r2SCAN+rVV10 gives BGaO4Pb in Pnma, #62 a theoretical least direct gap of 3.61 eV.